Calculated properties

1. Hf2MoFe intermetallic (space group Fm-3m, no. 225): LDA lowest q = 0 optical phonon frequency ν_opt (minus sign if imaginary) 157.2 1/cm
2. Sc4PdNi2Cu (space group R-3m), +4.5% shear strain between [0001] and [1-100]: PET-OMAD-S (machine-learned potential) lowest q = 0 optical phonon frequency ν_opt (minus sign if imaginary) 75.86 1/cm
3. La4N2Te3 (space group C2/c), on the lattice of La4N2Se3: HSE06 lowest q = 0 optical phonon frequency ν_opt (minus sign if imaginary) 65.06 1/cm
4. LiPt2Au9 intermetallic (space group P-3m1, no. 164): MACE-MPA-0 (machine-learned potential) lowest q = 0 optical phonon frequency ν_opt (minus sign if imaginary) 40.54 1/cm
5. low-pressure Mg3BN3, (0001) in-plane biaxial strain of -2%: PBEsol lowest q = 0 optical phonon frequency ν_opt (minus sign if imaginary) 49.25 1/cm
6. WGa2 intermetallic (space group R-3m, no. 166): PBEsol lowest q = 0 optical phonon frequency ν_opt (minus sign if imaginary) 99.54 1/cm
7. C2BrNO (space group P-1), at 4.5 GPa: rVV10 lowest q = 0 optical phonon frequency ν_opt (minus sign if imaginary) 56.73 1/cm
8. calcium silver sulfide CaAg2S2 (space group P-3m1, no. 164): PBEsol lowest q = 0 optical phonon frequency ν_opt (minus sign if imaginary) 79.05 1/cm
9. ZnPbSn2P3Sb (space group P1, no. 1), (100) in-plane biaxial strain of +1%: r2SCAN lowest q = 0 optical phonon frequency ν_opt (minus sign if imaginary) 56.32 1/cm
10. BaGeAs2O8 (space group C2/m, no. 12), (001) plane strained biaxially by +1%, remaining dimensions unchanged: SevenNet-l3i5+D3(BJ) (machine-learned potential) lowest q = 0 optical phonon frequency ν_opt (minus sign if imaginary) 56.60 1/cm
11. francium gold sulfide FrAuS (space group Cmcm, no. 63): r2SCAN lowest q = 0 optical phonon frequency ν_opt (minus sign if imaginary) 24.46 1/cm, mean high-frequency relative permittivity 4.151, n_avg (long-wavelength limit, mean over directions) 2.037
12. Hf2MoIn intermetallic (space group P4/mmm, no. 123): optB86b-vdW lowest q = 0 optical phonon frequency ν_opt (minus sign if imaginary) 90.70 1/cm
13. CoPdNi4 intermetallic (space group P3m1, no. 156), -1.2% strain applied along the [11-20] axis: EAM (force field) lowest q = 0 optical phonon frequency ν_opt (minus sign if imaginary) 56.91 1/cm
14. vanadium palladium sulfide VPdS2 (space group R-3m, no. 166): PBEsol lowest q = 0 optical phonon frequency ν_opt (minus sign if imaginary) 99.00 1/cm, phonon-limited in-plane resistivity ρab at 300 K 12.97 micro-ohm cm, phonon contribution to the c-axis resistivity at 300 K 70.04 micro-ohm cm, e-ph coupling constant 0.190, electronic mean free path at T = 300 K 13.55 nm
15. 3R-InSe: HSE06+D3 lowest q = 0 optical phonon frequency ν_opt (minus sign if imaginary) 39.68 1/cm
16. CuAl2AsTe2 (space group I-4m2, no. 119): PBEsol lowest q = 0 optical phonon frequency ν_opt (minus sign if imaginary) 52.76 1/cm